First-principles data

LaZn (space group Pm-3m), -0.5% biaxial strain in the (110) plane | PET-OMat-S (machine-learned potential) | lowest optical phonon at the zone centre (negative if imaginary) 111.7 cm⁻¹
SrBi2O6 (space group No. 162) | PBE0@PBE | calculated smallest direct gap 3.600 eV